Relaxed structures from a DFT study of the step MoO2Cl2 → MoO2Cl* + Cl* on bare Pt(111)

They can include metastable forms, forms that only their symmetry keeps from distorting, and reference structures, such as a clean host or a free molecule. Many lattices were held, and may come from another functional. Learned potentials proposed many of the starting structures, and made any amorphous part.

A slab (2 Cl, 1 Mo, 2 O and 64 Pt atoms), relaxed in r2SCAN+rVV10 with the first 32 atoms held:
69
Lattice="11.1024 0 0 -5.5512 9.615 0 0 0 20" pbc="T T F"
Pt 0 1.603 4.75
Pt 2.776 1.603 4.75
Pt 5.551 1.603 4.75
Pt 8.327 1.603 4.75
Pt -1.388 4.006 4.75
Pt 1.388 4.006 4.75
Pt 4.163 4.006 4.75
Pt 6.939 4.006 4.75
Pt -2.776 6.41 4.75
Pt 0 6.41 4.75
Pt 2.776 6.41 4.75
Pt 5.551 6.41 4.75
Pt -4.163 8.814 4.75
Pt -1.388 8.814 4.75
Pt 1.388 8.814 4.75
Pt 4.163 8.814 4.75
Pt 1.388 0.801 7.016
Pt 4.163 0.801 7.016
Pt 6.939 0.801 7.016
Pt 9.715 0.801 7.016
Pt 0 3.205 7.016
Pt 2.776 3.205 7.016
Pt 5.551 3.205 7.016
Pt 8.327 3.205 7.016
Pt -1.388 5.609 7.016
Pt 1.388 5.609 7.016
Pt 4.163 5.609 7.016
Pt 6.939 5.609 7.016
Pt -2.776 8.012 7.016
Pt 0 8.012 7.016
Pt 2.776 8.012 7.016
Pt 5.551 8.012 7.016
Pt -0.005 0.031 9.286
Pt 2.773 0.003 9.265
Pt 5.55 0.037 9.307
Pt 8.323 0.003 9.259
Pt -1.381 2.427 9.304
Pt 1.374 2.419 9.284
Pt 4.159 2.416 9.273
Pt 6.937 2.414 9.273
Pt -0.018 4.821 9.295
Pt 2.784 4.801 9.297
Pt 5.546 4.822 9.264
Pt 8.318 4.797 9.339
Pt -4.165 7.226 9.257
Pt -1.389 7.221 9.265
Pt 1.378 7.214 9.256
Pt 4.153 7.227 9.261
Pt 2.761 1.6 11.537
Pt 8.339 1.593 11.531
Pt 5.533 6.469 11.541
Pt 0.03 1.547 11.64
Pt 5.548 1.504 11.567
Pt 1.351 4.042 11.593
Pt 4.054 4.083 11.561
Pt 6.985 4.092 11.551
Pt -2.787 6.504 11.577
Pt 0.002 6.476 11.578
Pt 2.743 6.46 11.572
Pt -4.173 8.819 11.584
Pt -1.415 8.808 11.582
Pt 1.408 8.799 11.576
Pt 4.16 8.819 11.573
Pt -1.403 4.107 11.668
Cl 5.546 3.212 13.346
Mo -0.387 2.606 13.844
O -1.353 4.086 13.793
O 1.07 2.922 14.616
Cl 9.566 1.041 14.995

A slab (2 Cl, 1 Mo, 2 O and 64 Pt atoms), relaxed in rev-vdW-DF2 with the first 32 atoms held:
69
Lattice="11.1024 0 0 -5.5512 9.615 0 0 0 20" pbc="T T F"
Pt 0 1.603 4.75
Pt 2.776 1.603 4.75
Pt 5.551 1.603 4.75
Pt 8.327 1.603 4.75
Pt -1.388 4.006 4.75
Pt 1.388 4.006 4.75
Pt 4.163 4.006 4.75
Pt 6.939 4.006 4.75
Pt -2.776 6.41 4.75
Pt 0 6.41 4.75
Pt 2.776 6.41 4.75
Pt 5.551 6.41 4.75
Pt -4.163 8.814 4.75
Pt -1.388 8.814 4.75
Pt 1.388 8.814 4.75
Pt 4.163 8.814 4.75
Pt 1.388 0.801 7.016
Pt 4.163 0.801 7.016
Pt 6.939 0.801 7.016
Pt 9.715 0.801 7.016
Pt 0 3.205 7.016
Pt 2.776 3.205 7.016
Pt 5.551 3.205 7.016
Pt 8.327 3.205 7.016
Pt -1.388 5.609 7.016
Pt 1.388 5.609 7.016
Pt 4.163 5.609 7.016
Pt 6.939 5.609 7.016
Pt -2.776 8.012 7.016
Pt 0 8.012 7.016
Pt 2.776 8.012 7.016
Pt 5.551 8.012 7.016
Pt -0.004 0.024 9.301
Pt 2.773 0.002 9.285
Pt 5.55 0.031 9.323
Pt 8.324 0.003 9.279
Pt -1.382 2.423 9.32
Pt 1.377 2.416 9.3
Pt 4.16 2.413 9.291
Pt 6.938 2.412 9.29
Pt -0.015 4.816 9.315
Pt 2.783 4.802 9.315
Pt 5.548 4.82 9.282
Pt -4.164 7.223 9.278
Pt -1.388 7.219 9.286
Pt 1.381 7.214 9.278
Pt 4.155 7.224 9.281
Pt 8.321 4.798 9.354
Pt 5.549 1.522 11.603
Pt 2.763 1.6 11.575
Pt 8.339 1.594 11.571
Pt 1.36 4.034 11.629
Pt 4.072 4.071 11.595
Pt 6.974 4.076 11.588
Pt -2.786 6.49 11.609
Pt 0.004 6.466 11.608
Pt 2.749 6.452 11.608
Pt 5.535 6.462 11.578
Pt -4.169 8.818 11.616
Pt -1.408 8.811 11.614
Pt 1.406 8.803 11.609
Pt 4.16 8.818 11.604
Pt 0.029 1.552 11.665
Pt -1.403 4.093 11.702
Cl 5.549 3.214 13.434
Mo -0.393 2.612 13.893
O -1.367 4.096 13.858
O 1.074 2.924 14.675
Cl 9.565 1.023 15.027

A slab (2 Cl, 1 Mo, 2 O and 64 Pt atoms), relaxed in PBEsol with the first 32 atoms held:
69
Lattice="11.1024 0 0 -5.5512 9.615 0 0 0 20" pbc="T T F"
Pt 0 1.603 4.75
Pt 2.776 1.603 4.75
Pt 5.551 1.603 4.75
Pt 8.327 1.603 4.75
Pt -1.388 4.006 4.75
Pt 1.388 4.006 4.75
Pt 4.163 4.006 4.75
Pt 6.939 4.006 4.75
Pt -2.776 6.41 4.75
Pt 0 6.41 4.75
Pt 2.776 6.41 4.75
Pt 5.551 6.41 4.75
Pt -4.163 8.814 4.75
Pt -1.388 8.814 4.75
Pt 1.388 8.814 4.75
Pt 4.163 8.814 4.75
Pt 1.388 0.801 7.016
Pt 4.163 0.801 7.016
Pt 6.939 0.801 7.016
Pt 9.715 0.801 7.016
Pt 0 3.205 7.016
Pt 2.776 3.205 7.016
Pt 5.551 3.205 7.016
Pt 8.327 3.205 7.016
Pt -1.388 5.609 7.016
Pt 1.388 5.609 7.016
Pt 4.163 5.609 7.016
Pt 6.939 5.609 7.016
Pt -2.776 8.012 7.016
Pt 0 8.012 7.016
Pt 2.776 8.012 7.016
Pt 5.551 8.012 7.016
Pt 2.773 0.003 9.237
Pt 8.326 0.004 9.234
Pt 5.547 4.817 9.242
Pt -4.166 7.223 9.229
Pt -1.389 7.22 9.235
Pt 1.382 7.213 9.227
Pt 4.154 7.224 9.234
Pt -0.005 0.028 9.254
Pt 5.552 0.03 9.274
Pt -1.38 2.425 9.279
Pt 1.375 2.415 9.256
Pt 4.163 2.414 9.252
Pt 6.939 2.411 9.254
Pt -0.018 4.815 9.267
Pt 2.782 4.799 9.27
Pt 8.323 4.796 9.302
Pt 5.55 1.503 11.521
Pt 2.761 1.592 11.484
Pt 8.345 1.586 11.486
Pt 1.352 4.032 11.537
Pt 4.057 4.076 11.516
Pt 6.985 4.084 11.503
Pt -2.787 6.495 11.511
Pt 0.004 6.467 11.509
Pt 2.745 6.452 11.512
Pt 5.535 6.464 11.485
Pt -4.171 8.815 11.518
Pt -1.409 8.805 11.518
Pt 1.407 8.796 11.514
Pt 4.162 8.813 11.512
Pt 0.033 1.543 11.578
Pt -1.405 4.103 11.622
Cl 5.538 3.212 13.254
O -1.362 4.11 13.728
Mo -0.391 2.629 13.779
O 1.064 2.956 14.559
Cl 9.583 1.084 14.956
